DFT results

NiAs-type IrSn; r²SCAN + Boltzmann transport (remark: this method missed its lab check); ρ_a(673 K), phonon-limited: 18.2 uOhm cm; electrical resistivity due to phonon scattering at 673 K, current along c: 39.9 uOhm cm; direction-averaged phonon-limited resistivity at 673 K: 22.2 uOhm cm
Si-N cleavage reaction in the SiN_x wet etch by aqueous H3PO4 (model cluster Si(NHSiH3)(NH2)2-NH2), with 3 extra explicit water molecules and 1 M etchant, via an associative route; r²SCAN-D4/SMD//B3LYP-D4 (remark: this method missed its lab check); Gibbs free energy of TS4 (Si–O bond formation) relative to the separated reactants at 25 °C: -38.9 kJ/mol; ΔG(INT4) vs. separated reactants (adduct, 25 °C): -110.0 kJ/mol; Gibbs energy change from the separated reactants to the fifth transition state (Si–N bond rupture) at 25 °C: -71.7 kJ/mol; free energy of the product complex with respect to the isolated reactants at 25 °C: -130.2 kJ/mol
isolated Na atom on a suspended pristine 1T-HfSe2 monolayer; RPBE on r²SCAN+rVV10 geometries (remark: the same calculation in r2SCAN+rVV10 missed its lab check); E_bind at the most favourable binding site, free-atom reference, positive when bound: 1.88 eV
the reaction Rh(CH2CHCCH2)* → Rh* + CH2CHCCH2* on Rh(211); RPBE//rev-vdW-DF2 (remark: this method puts whole depositions too far uphill); ΔE_r (each adsorbed species calculated separately): 0.60 eV
a-InGaZnO4 (low density, 5.24 g/cc), O atom (neighbours Zn at 1.82 Å (which has 3 O), Ga at 1.88 Å (4 O), Zn at 1.90 Å (4 O); 2.99 Å from the defect) at an O vacancy (charge 0; the missing O was bonded to 2 Ga and 1 Zn; nearest metals Ga at 1.6 Å, Ga at 1.7 Å, Zn at 2.6 Å, Ga at 3.3 Å and Zn at 3.5 Å), broadened by 1 eV, energy scale aligned to the experimental peak of ZnO; r²SCAN with a full core hole (remark: such values missed their lab check; a learned potential made the glass); oxygen K-edge XAS onset (0.25 Mb cross-section threshold): 531.47 eV; E_centroid (O K-edge XAS, 528–548 eV): 538.81 eV; position of the 1st of 3 absorption peaks at the O K edge: 535.3 eV; energy position of oxygen K-edge XANES peak 2 of 3: 537.1 eV; O K-edge absorption peak energy (3rd of 3 peaks): 543.8 eV
CH3CH2OH* → CH3CHOH* + H* on Mo(110) precovered with 5.3 Br/nm², cell cross-section 1.12 nm^2; r²SCAN+rVV10//rev-vdW-DF2 (remark: not checked against measurements; the layer rearranges into a higher form than its reference, and a lower one may exist); ΔE_r (each adsorbed species calculated separately): 0.05 eV
t-HfO2 (112) slab in vacuum (P42/nmc, 7 cation layers), clean slab, indexed to a 3.6 × 3.6 × 5.2 Å bulk cell; one-shot HSE06 on r²SCAN+rVV10 orbitals and geometries (remark: not checked against measurements); bulk energy difference ΔE, parent phase minus monoclinic (P21/c) phase: 155.5 meV per cation
reaction CH3N(C)CH2CNCH2* + O* → CH3N(C)CH2CNCH* + OH* on the Ni(111) surface; rev-vdW-DF2 (remark: not checked against measurements); ΔE_r (each adsorbed species calculated separately): 0.16 eV